First-principles data

Zr2NbPt9 (P4/mmm), Fe substituting for Pt (site 2 of 4), 1 in 18 / DFT-PBEsol / substitution energy E_sub 0.86 eV
MgAl2O4 (Cmcm), Sb substituting for Mg, 1 in 10 / DFT (LDA) (remark: doubtful: it includes the strain energy of another functional's geometry) / substitution energy E_sub 8.94 eV
SnGe2SiTe2S6 (P1, #1) / DFT-PBEsol / calculated bandgap energy 1.36 eV
intermetallic RuCo4Ni(010) surface (Amm2, #38), 3.8-Å-thick slab / DFT-PBEsol / mean density of states in a window of roughly ±0.2 eV centred on EF 1.363 states/eV per atom / degree of spin polarisation around EF -40.75 % / largest local magnetic moment (spin contribution) 1.987 μ_B
titanium tin nitride (Ti2SnN), (11-20) film, approximately 8 Å thick, indexed in the ordered unit cell, with Pb on the outermost Sn sites / DFT-HSE06 / calculated bandgap energy 0.00 eV
ordered NaCl0.8Br0.2(110) surface (C2/m, #12), 7.6-Å-thick slab / HISS / calculated minimum direct energy gap 6.135 eV
barium zinc oxide (BaZnO2) (Cmcm, #63), point defect v_Zn×, 32 atoms per supercell, pure elements as reference / r2SCAN+D3(BJ)-ATM / ΔEf 4.94 eV
Ga5AlP4As2 (Cm) / DFT-PBEsol / lowest ω_opt(Γ) (< 0 if imaginary) 70.80 cm-1